{"compound": "polar orthorhombic (Pca21) ZrO2 with Sc on 6.25% of the cation sites and compensating vacancies on 1.56% of the O sites", "system": "Zr30Sc2O63 SQS supercell, one configuration, matched to the polar phase's (111) plane at 0% biaxial strain, own lowest-energy orientation", "method": "PBEsol", "remark": "not checked against measurements", "energy difference from the polar Pca2_1 film, E − E_film(Pca2_1) [meV per formula unit]": -0.3}
{"compound": "cyclo[C(C)CCC(C)CHCH]* → CCCHCHC(C)CC* on Ru(10-15)", "method": "RPBE//rev-vdW-DF2", "remark": "not checked against measurements", "reaction energy with each species adsorbed separately [eV]": -0.66}